r2SCAN predicts that BaYB12 (#225) has a mean interband ε2 from 800 to 2500 nm of 8.5.
r2SCAN gives Ag2BiAsS4 (Imma) a mean electron effective mass of 0.29 m_e.
r2SCAN+U predicts that Mg2CrV3O11 (#2) has a formation energy of -2.6 eV/atom.
r2SCAN predicts that LaSb5O12 (#166) has a formation energy of -1.9 eV/atom.